Within PBEsol on HSE06 bands with spin–orbit coupling, wurtzite AlAs in P63mc (-1.2% uniaxial strain along [0001]) (remark: doubtful) is found to have a μp (∥ stress, 300 K) of 164.4 cm²/Vs and a mean transverse hole mobility μh (⊥ loading axis, T = 300 K) of 177.1 cm²/Vs. Experimentally, unstrained AlAs (zincblende, F-43m) has a hole mobility of 0.02 m²/(V s) (298 K).